Q: What does PET-OMat-S+D3(BJ) (machine-learned potential) give for monoclinic Cd2Sr3P4 (C2/m)?
A: The E_f is -0.83 eV atom⁻¹.

Task: estimate the vdW-DF3-opt1 result for Ca3Cu6As3Sb2P (P31m) (remark: doubtful: it includes the strain energy of another functional's geometry).
Answer: E_f -0.40 eV atom⁻¹

Task: estimate the r2SCAN meta-GGA result for CaAl2Te4 (P4/nbm).
Answer: E_f -0.93 eV atom⁻¹

Task: estimate the PET-MAD-S 1.6 (machine-learned potential) result for rhombohedral Cu2LaTlCl6 (R-3).
Answer: E_f -1.53 eV atom⁻¹